First-principles data

When a neutral O vacancy (4-fold site) in Sc6ReO12 in R-3 (38-atom cell) is calculated with r2SCAN meta-GGA (remark: doubtful), the calculated widest gap near the Fermi level is 1.593 eV.
We ran PBE0 on gallium substituting for antimony (GaSb) in Sb2Se2Te in R-3m (1 in 26) and found that its calculated widest gap near the Fermi level is 1.567 eV and its calculated gap between filled and empty levels is 1.567 eV.